First-principles data

crystal & symmetry & system & theory & result \\
\hline
Ti₂AlN & P6₃/mmc & substitutional Co impurity at the Ti site (Co_Ti), 1 in 16 & HSE06 & D(E) averaged from about 0.4 eV below to about 0.4 eV above EF 0.283 states/eV per atom; DOS spin polarization near EF 2.06 %; total spin magnetic moment of the cell 2.362 μB; highest spin magnetic moment among all atomic sites 1.949 μB \\
Sc₄Ag₂InAl & R3̄m & neutral In-on-Ag antisite defect (In_Ag), 32-atom cell & PBEsol & D(E) averaged from about 0.4 eV below to about 0.4 eV above EF 0.838 states/eV per atom \\